Computed values

Task: estimate the rMS-RPBEl result for Ag₃Mg₄Ge (R3̄m, no. 166).
Answer: electronic density of states near the Fermi level (within about 0.2 eV) 0.291 states/eV per atom

Task: estimate the revTPSS result for NiPdSi₂ (P4mm, no. 99).
Answer: electronic density of states near the Fermi level (within about 0.2 eV) 0.287 states/eV per atom and Fermi-surface average of v_F 6.209 10⁵ m/s

Task: estimate the rSCAN result for CdZrMg (P4/nmm, no. 129).
Answer: electronic density of states near the Fermi level (within about 0.2 eV) 0.555 states/eV per atom

Q: What does PBEsol give for strontium copper tungstate (I4/m, no. 87) ((100) plane strained biaxially by +1.5%)?
A: The electronic density of states near the Fermi level (within about 0.2 eV) is 0.303 states/eV per atom, the strain energy per atom is 3.460 meV per atom and the average in-plane stress (σ_xx + σ_yy)/2 (tensile > 0) is 3.251 GPa.

Task: estimate the PBEsol result for Au₃Ag₂MgBa (C2, no. 5).
Answer: electronic density of states near the Fermi level (within about 0.2 eV) 0.355 states/eV per atom, arithmetic mean of the Voigt and Reuss shear moduli 27.07 GPa, modulus of elasticity (Hill average) 73.10 GPa, Poisson's ratio ν_H in the Hill approximation 0.350, v_L (polycrystal) 3.246 km s⁻¹ and S-wave velocity of the polycrystalline material 1.558 km s⁻¹

Task: estimate the r2SCAN+rVV10 result for TaMgO₂ (C2/m, no. 12).
Answer: electronic density of states near the Fermi level (within about 0.2 eV) 0.203 states/eV per atom and Fermi-surface average of v_F 7.141 10⁵ m/s

Task: estimate the r2SCAN+rVV10 result for PdRuSb (F4̄3m, no. 216).
Answer: electronic density of states near the Fermi level (within about 0.2 eV) 0.532 states/eV per atom and Fermi-surface average of v_F 5.675 10⁵ m/s

Task: estimate the optB88-vdW result for Ga₂In₂Se₃Te₃ (P2/m, no. 10).
Answer: electronic density of states near the Fermi level (within about 0.2 eV) 0.421 states/eV per atom

Q: What does r2SCAN give for InZn₃Y₄ (R3̄m, no. 166)?
A: The electronic density of states near the Fermi level (within about 0.2 eV) is 0.771 states/eV per atom.

Task: estimate the LDA result for Al₄CuCoTi₂ (R3̄m, no. 166).
Answer: electronic density of states near the Fermi level (within about 0.2 eV) 0.834 states/eV per atom

Task: estimate the HSE06+D3(BJ) result for ZrTaSTe3 (P3m1) (+1.5% biaxial strain in the (0001) plane).
Answer: electronic density of states near the Fermi level (within about 0.2 eV) 0.482 states/eV per atom, strain energy per atom 4.825 meV per atom and average in-plane stress (σ_xx + σ_yy)/2 (tensile > 0) 2.024 GPa

Task: estimate the HSE06 result for Mo2C (P-31m).
Answer: electronic density of states near the Fermi level (within about 0.2 eV) 0.487 states/eV per atom